Computed values

alpha-quartz SiO$_{2}$ (space group P3$_{2}$21), complex of a S atom occupying an O lattice site and a C atom occupying a Si lattice site, lowest-energy configuration for each charge state by DD-r²SCAN (remark: not checked against measurements) => minimum principal component of the elastic dipole tensor for q = 0 (positive = expansive) -7.3 eV, middle principal value of the elastic dipole tensor P$_{ij}$ at q = 0 (positive = expands the crystal) -2.5 eV, P$_{1}$ in the 0 charge state (elastic dipole principal values ordered P$_{1}$ ≥ P$_{2}$ ≥ P$_{3}$, positive for dilatation of the crystal) 4.1 eV
3C-SiC (space group F$\bar{4}$3m), complex of a B atom occupying a Si lattice site and an Al atom occupying a Si lattice site, lowest-energy configuration for each charge state by HSE06 (remark: the pair may not be bound; not checked against measurements) => P$_{min}$ (q = -2, E$_{F}$ at VBM), lowest principal value of the elastic dipole tensor P$_{ij}$ (P > 0 for expansion) -3.6 eV, intermediate principal value of the force dipole tensor (elastic dipole, positive for dilation of the crystal) in the -2 charge state, E$_{F}$ at the valence band top -3.0 eV, elastic dipole tensor, max. principal value (q = -2, E$_{F}$ at VBM, > 0 for expansion) -2.4 eV
CaF$_{2}$ (space group Fm$\bar{3}$m), complex of a F self-interstitial and an O atom occupying a F lattice site, lowest-energy configuration for each charge state by r2SCAN (remark: the supercell may bias an open shell's anisotropy; not checked against measurements) => P$_{min}$ (q = -1, E$_{F}$ at VBM), lowest principal value of the elastic dipole tensor P$_{ij}$ (P > 0 for expansion) 4.5 eV, intermediate principal value of the force dipole tensor (elastic dipole, positive for dilation of the crystal) in the -1 charge state, E$_{F}$ at the valence band top 6.3 eV, elastic dipole tensor, max. principal value (q = -1, E$_{F}$ at VBM, > 0 for expansion) 6.3 eV
wurtzite GaN, complex of a Si atom occupying a Ga lattice site and a Fe atom occupying a Ga lattice site, lowest-energy configuration for each charge state by DD-r²SCAN (remark: not checked against measurements) => minimum principal component of the elastic dipole tensor for q = 0 (positive = expansive) -4.6 eV, middle principal value of the elastic dipole tensor P$_{ij}$ at q = 0 (positive = expands the crystal) -3.7 eV, P$_{1}$ in the 0 charge state (elastic dipole principal values ordered P$_{1}$ ≥ P$_{2}$ ≥ P$_{3}$, positive for dilatation of the crystal) -1.4 eV
alpha-Al$_{2}$O$_{3}$, Mn interstitial, at the lowest point of the migration energy curve by r2SCAN (remark: a rival form or path lies close; the supercell may bias an open shell's anisotropy; not checked against measurements) => P$_{min}$ (q = +1, E$_{F}$ at VBM), lowest principal value of the elastic dipole tensor P$_{ij}$ (P > 0 for expansion) 11.6 eV, intermediate principal value of the force dipole tensor (elastic dipole, positive for dilation of the crystal) in the +1 charge state, E$_{F}$ at the valence band top 11.6 eV, elastic dipole tensor, max. principal value (q = +1, E$_{F}$ at VBM, > 0 for expansion) 24.9 eV
C-type Y$_{2}$O$_{3}$, Ru interstitial, at the lowest point of the migration energy curve by PBEsol (remark: the supercell may bias an open shell's anisotropy; not checked against measurements) => P$_{min}$ (q = +2, E$_{F}$ at VBM), lowest principal value of the elastic dipole tensor P$_{ij}$ (P > 0 for expansion) 3.5 eV, intermediate principal value of the force dipole tensor (elastic dipole, positive for dilation of the crystal) in the +2 charge state, E$_{F}$ at the valence band top 3.5 eV, elastic dipole tensor, max. principal value (q = +2, E$_{F}$ at VBM, > 0 for expansion) 11.3 eV
monoclinic HfO$_{2}$, complex of a W atom occupying a Hf lattice site and a Ba atom occupying a Hf lattice site, lowest-energy configuration for each charge state by HSE06 (remark: the supercell may bias an open shell's anisotropy; not checked against measurements) => P$_{min}$ (q = -1, E$_{F}$ at VBM), lowest principal value of the elastic dipole tensor P$_{ij}$ (P > 0 for expansion) 15.9 eV, intermediate principal value of the force dipole tensor (elastic dipole, positive for dilation of the crystal) in the -1 charge state, E$_{F}$ at the valence band top 22.7 eV, elastic dipole tensor, max. principal value (q = -1, E$_{F}$ at VBM, > 0 for expansion) 40.2 eV
ZrHfO$_{4}$ (space group Pc), complex of a La atom occupying a Hf lattice site and a F atom occupying an O lattice site, atomically ordered alloy, global-minimum geometry for each charge state q by DD-r²SCAN (remark: not checked against measurements) => P$_{min}$ (q = -2, E$_{F}$ at VBM), lowest principal value of the elastic dipole tensor P$_{ij}$ (P > 0 for expansion) 16.5 eV, intermediate principal value of the force dipole tensor (elastic dipole, positive for dilation of the crystal) in the -2 charge state, E$_{F}$ at the valence band top 24.9 eV, elastic dipole tensor, max. principal value (q = -2, E$_{F}$ at VBM, > 0 for expansion) 36.8 eV
2H-AlN, complex of a missing N atom and a Hf atom occupying an Al lattice site, lowest-energy configuration for each charge state by HSE06 (remark: not checked against measurements) => P$_{min}$ (q = -1, E$_{F}$ at VBM), lowest principal value of the elastic dipole tensor P$_{ij}$ (P > 0 for expansion) 2.5 eV, intermediate principal value of the force dipole tensor (elastic dipole, positive for dilation of the crystal) in the -1 charge state, E$_{F}$ at the valence band top 11.5 eV, elastic dipole tensor, max. principal value (q = -1, E$_{F}$ at VBM, > 0 for expansion) 15.3 eV
zinc-blende GaAs (space group F-43m), Ga on As's site next to N on As's site, in its lowest form at each charge by DD-r²SCAN => P$_{min}$ (q = -1, E$_{F}$ at VBM), lowest principal value of the elastic dipole tensor P$_{ij}$ (P > 0 for expansion) -14.2 eV, intermediate principal value of the force dipole tensor (elastic dipole, positive for dilation of the crystal) in the -1 charge state, E$_{F}$ at the valence band top -11.1 eV, elastic dipole tensor, max. principal value (q = -1, E$_{F}$ at VBM, > 0 for expansion) -10.1 eV
CuAu-I ordered GaInAs$_{2}$ (space group P$\bar{4}$m2), vanadium interstitial, chemically ordered alloy, most stable configuration on the diffusion path by r2SCAN (remark: not checked against measurements) => P$_{min}$ (q = +2, E$_{F}$ at VBM), lowest principal value of the elastic dipole tensor P$_{ij}$ (P > 0 for expansion) 1.5 eV, intermediate principal value of the force dipole tensor (elastic dipole, positive for dilation of the crystal) in the +2 charge state, E$_{F}$ at the valence band top 5.5 eV, elastic dipole tensor, max. principal value (q = +2, E$_{F}$ at VBM, > 0 for expansion) 7.5 eV